Compound; Space group; Theory; Plasma frequency [eV]; RMS Fermi velocity [×10⁵ m/s]; ρ_0λ product [×10⁻¹⁶ Ω m²]; Lowest Drude plasma frequency [eV]; max. plasma freq. [eV]; Best-axis ρλ [×10⁻¹⁶ Ω m²]
Ag2Co2F7; I41/amd; r2SCAN+U; 0.66; 0.71; 89.5; 0.56; 0.71; 81.9
Pd7InSb2As2; #139; r2SCAN; 4.50; 6.68; 17.6; 2.22; 5.28; 13.1